gaseous CoF⁻, quartet, anion of: cobalt monofluoride by ωB97X-D3(BJ) → R_Co–F 1.849 Å
gaseous CoF(OH)⁻, triplet, anion of: fluoro(hydroxo)cobalt by ωB97X-D3(BJ) → R_Co–F 1.824 Å, R_Co–O 1.836 Å, θ_F-Co-O 176 °
gaseous CoF(NH2)⁻, triplet, anion of: amidofluorocobalt by ωB97X-D3(BJ) → R_Co–F 1.834 Å, R_Co–N 1.878 Å, θ_F-Co-N 175 °
gaseous CoF4, name: cobalt tetrafluoride by ωB97X-D3(BJ) → Co–F distance (center to ligand) 1.717 Å, smallest F–Co–F bond angle 109 °, maximum F–Co–F valence angle 110 °